DFT results

| compound | space group | case | method | remark | isotropic ⁴⁷Ti hyperfine coupling a [MHz] | axial ⁴⁷Ti hyperfine coupling b (A∥ = a + 2b) [MHz] |
|---|---|---|---|---|---|---|
| rutile TiO2 | P42/mnm | Ru on Ti's site, charge +3, spin 1/2, about Cs symmetry, nucleus: Ti with 6 O at 1.88 to 2.14 Å, 3.68 Å from the atom with the most spin, mean of 4 alike | DD-PBE0 on HSE06 geometries | hardly checked against measurements for such a metal | -1.98 | -0.29 |